Task: estimate the LAK result for hexagonal Zn₂C in P6₃/mmc.
Answer: mean density of states in a window of roughly ±0.2 eV centred on EF 0.325 states/eV per atom